Simulation summary

silicon-rich amorphous SiN:H network in which H makes up 13% of the atoms (Si52N56H16 cell), reaction Si-Si + HCl → Si-Cl + H-Si of one molecule with one Si-Si bond, at one representative 2.44 Å bond, attacked Si coordinated to 3 N and 1 Si, leaving Si coordinated to 3 N and 1 Si at 90°, 114° and 119° to that bond
functional: r²SCAN+rVV10
remark: this method missed its lab check on reaction energies; the glass is a bond-switching model
free energy of reaction (each gas at 1 bar, 25 °C): 2.16 eV
free energy of reaction (each gas at 1 bar, 400 °C): 2.80 eV
free energy of reaction (each gas at 1 bar, 900 °C): 3.63 eV

vitreous ZnSnO3, reaction Zn-O + NH3 → Zn-NH2 + H-O of one molecule with one Zn-O bond, at one 1.96 Å bond picked for a low product, with the attacked Zn bonded to 4 O, and the leaving O to 3 Zn and 1 Sn at angles of 98°, 109° and 148° to the bond
functional: r²SCAN+rVV10
remark: this method missed its lab check on reaction energies; a learned potential made the glass; other bonds change too; the search is unsure in glasses with a metal; the attacked bond doesn't fully break; includes a lasting rearrangement of the glass
free energy of reaction (each gas at 1 bar, 25 °C): 0.75 eV
free energy of reaction (each gas at 1 bar, 400 °C): 1.40 eV
free energy of reaction (each gas at 1 bar, 900 °C): 2.22 eV